Simulation summary

When Co incorporated on the Al sublattice (next to 9 Al and 3 Mo) in MoAl₅ [C2/c, No. 15] (1 in every 30 substituted) is calculated with PET-OMat-S (machine-learned potential), the substitution energy is 0.25 eV. We ran DFT (PBEsol) on a (100) slab of Pd₅Sn [C2/m, No. 12] (4.1 Å thick layer) and found that its work function φ is 4.74 eV. We ran PET-MAD-S 1.6 (machine-learned potential) on neutral Ca on the Pt site (4-fold site) in Ca₂Pt₃CuAl₄ [P-4m2, No. 115] (pure-element reservoirs, 30-atom supercell) and found that its energy of formation is 4.01 eV. We ran rSCAN on Pd8TeS [P-4] and found that its volume is 16.0 Å³ per atom.